{"formula": "NaScSnO4", "sg": "P21/c", "xc": "r2SCAN", "calculated E_gap [eV]": 3.6}
{"formula": "LiCaMgInTe4", "sg": "I-4", "xc": "HSE06", "calculated E_gap [eV]": 2.7}
{"formula": "Ba2Si2Te", "sg": "Fd-3m", "xc": "HSE06", "calculated E_gap [eV]": 1.4}
{"formula": "In2LuSe6Tl3", "sg": "C2/m", "xc": "HSE06", "calculated E_gap [eV]": 0.6}
{"formula": "nitrogen(III) oxide (N2O3)", "sg": "P-42_1m", "xc": "r²SCAN+rVV10", "calculated E_gap [eV]": 2.4}
{"formula": "Al2CaLi2MgN4", "sg": "Pc", "xc": "DD-r²SCANH", "calculated E_gap [eV]": 5.1}
{"formula": "CeO4Th", "sg": "R-3m", "xc": "HSE06", "calculated E_gap [eV]": 3.6}
{"formula": "Ca16Ti15TeO48", "sg": "P-1", "case": "no spin", "xc": "r²SCANh", "calculated E_gap [eV]": 1.5}
{"formula": "ScTe2", "sg": "Immm", "xc": "r²SCAN+rVV10", "calculated E_gap [eV]": 0.0}
{"formula": "AuNTh", "sg": "P4/nmm", "xc": "HSE06", "calculated E_gap [eV]": 0.0}
{"formula": "AlLu15O40Ti8", "sg": "P1", "xc": "r²SCANh", "calculated E_gap [eV]": 4.5}
{"formula": "Br2Gd3KO4", "sg": "P4/mmm", "xc": "HSE06", "calculated E_gap [eV]": 2.8}
{"formula": "C4Sc4V", "sg": "C2/m", "xc": "r2SCAN", "calculated E_gap [eV]": 0.0}
{"formula": "ordered BeGe0.5Si0.5P2", "sg": "I-4", "xc": "HSE06", "calculated E_gap [eV]": 1.6}
{"formula": "ordered Sr0.5Ca0.5O2", "sg": "R-3", "xc": "HSE06", "calculated E_gap [eV]": 5.2}
{"formula": "Sc2SeTe2", "sg": "Immm", "xc": "HSE06", "calculated E_gap [eV]": 0.3}
{"formula": "As2Be2Ra", "sg": "I4/mmm", "xc": "r²SCANh", "calculated E_gap [eV]": 1.0}
{"formula": "InK9N60Rb10", "sg": "P1", "xc": "HSE06", "calculated E_gap [eV]": 4.6}
{"formula": "O6Si2Ti", "sg": "Ibam", "xc": "HSE06", "calculated E_gap [eV]": 6.0}
{"formula": "O8P2PbZn2", "sg": "P2_1/c", "xc": "G0W0 with spin-orbit coupling", "calculated E_gap [eV]": 6.6}
{"formula": "CdFe16Ge7O32", "sg": "Cm", "xc": "r²SCAN+U", "calculated E_gap [eV]": 0.6}
{"formula": "AsCd3Cl3", "sg": "Pnma", "xc": "HSE06", "calculated E_gap [eV]": 2.5}
{"formula": "GaGeSe", "sg": "R-3m", "xc": "HSE06", "calculated E_gap [eV]": 1.0}
{"formula": "CdInMg18Ni8Sb8Te12", "sg": "Pm", "xc": "r2SCAN", "calculated E_gap [eV]": 0.0}
{"formula": "Cs2Mo3O10", "sg": "C2/c", "xc": "HSE06", "calculated E_gap [eV]": 4.9}
{"formula": "Ba4SnTe5", "sg": "I4", "xc": "HSE06", "calculated E_gap [eV]": 2.3}
{"formula": "BeS", "sg": "Pnma", "xc": "HSE06", "calculated E_gap [eV]": 4.7, "lab value": "BeS (F-43m): band gap = 5.5 eV"}
{"formula": "S21Ti20", "sg": "Pmm2", "xc": "HSE06", "calculated E_gap [eV]": 0.0}
{"formula": "Cd3O6Sb2", "sg": "Pbam", "xc": "HSE06", "calculated E_gap [eV]": 3.7}
{"formula": "AgCaGaMg2Te5", "sg": "C222_1", "xc": "HSE06", "calculated E_gap [eV]": 2.1}
{"formula": "Al32CoN31", "sg": "P-43m", "xc": "HSE06", "calculated E_gap [eV]": 2.2}
{"formula": "BrCd5ClH2S5", "sg": "Cmc2_1", "xc": "HSE06+D3", "calculated E_gap [eV]": 2.9}